- cubic ordered Mg0.75Cd0.25Te (P-43m, no. 215), cadmium-site nickel, an ordered alloy: r2SCAN+rVV10 nearest-neighbor Ni-Te distance (charge state 0) 2.60 Å, Ni dopant offset from the lattice site at q = 0 0.13 Å, nearest-neighbor Ni-Te distance (charge state -1) 2.59 Å, Ni dopant offset from the lattice site at q = -1 0.05 Å